Calculated properties

Compound, System, Theory, Remark, Work function [eV]
TaWMo2Se8, sheet, DFT-r2SCAN, -, 5.54
ordered Zr0.5Ti0.5Se1.5Te0.5, two-dimensional crystal, DFT-r2SCAN, doubtful, 5.14
NbSSe, two-dimensional crystal, DFT-r2SCAN, doubtful, 5.75
ZrPbPBr, sheet, DFT-PBE, -, 4.17
AlGaCdS4, two-dimensional crystal, DFT-PBE, doubtful, 6.50
CoSb2Te4, "two-dimensional crystal, +1.5% biaxial strain in its plane", DFT-PBEsol, -, 4.22
ZrSeTe, "two-dimensional crystal, -1% uniaxial strain in its plane, at right angles to a shortest lattice vector", WC, doubtful, 4.86
iron monoselenide, "two-dimensional crystal, +1% uniaxial strain along a shortest lattice vector", DFT (LDA), doubtful, 4.60
VPt2Te6, two-dimensional crystal, DFT-PBE, -, 4.78
TiSnSSe3, "two-dimensional crystal, +3% uniaxial strain along a shortest lattice vector, other dimensions held", DFT-PBEsol, -, 5.84
WMoTe4, "sheet, +1.2% biaxial strain in its plane", DFT-PBE, -, 4.49
ReMoS4, two-dimensional crystal, MS2, -, 4.58
NbWS2Se2, two-dimensional crystal, DFT-r2SCAN, doubtful, 5.92
Fe2AsI, two-dimensional crystal, PW91, doubtful, 5.08
Hf2ZrSnSe8, "two-dimensional crystal, +1% biaxial strain in its plane", DFT-PBE, -, 5.75
NbSnTe4, two-dimensional crystal, RPBE, -, 4.99
carbon, "two-dimensional crystal, +4% uniaxial strain in its plane, at right angles to a shortest lattice vector", DFT-PBEsol, doubtful, 4.44
TiSnS2Se2, "sheet, on the lattice of TiReS2Se2", DFT-PBE, doubtful, 5.17
Nb2CS2, "two-dimensional crystal, +3% uniaxial strain along a shortest lattice vector, other dimensions held", DFT-PBE, -, 5.62
MoReS3Se, "two-dimensional crystal, -0.5% biaxial strain in its plane", DFT-PBE, doubtful, 4.18
AuGaSeTe, two-dimensional crystal, DFT-PBEsol, doubtful, 4.72
TaAsCl, "two-dimensional crystal, +1.6% uniaxial strain along a shortest lattice vector", DFT-PBE, "doubtful: the cells may differ in a second way, such as a distortion that only some of them made, so their differences needn't come from the stated change", 5.09
Cu2Sb2Se5, "two-dimensional crystal, -1% biaxial strain in its plane", DFT-PBE, -, 4.92
tungsten(IV) selenide, "two-dimensional crystal, +6% uniaxial strain in its plane, at right angles to a shortest lattice vector, other dimensions held", DFT-PBEsol, -, 5.01
ordered TiS1.5Se0.5, two-dimensional crystal, DFT-PBEsol, -, 5.60
TiSnSe4, "two-dimensional crystal, +1.2% biaxial strain in its plane", DFT (LDA), -, 5.89
MoPtS4, sheet, WC, -, 5.43
GeSb2S4, "two-dimensional crystal, on the lattice of GeSb2Se4", rev-vdW-DF2, doubtful, 6.37
germanium, two-dimensional crystal, optB86b-vdW, -, 4.79
Ta2SiTe2, sheet, MS2, -, 4.59
TaSnS3Se, "sheet, +2% biaxial strain in its plane", PW91, doubtful, 5.56
titanium(IV) selenide, "two-dimensional crystal, -1.2% biaxial strain in its plane", DFT-PBEsol, -, 5.32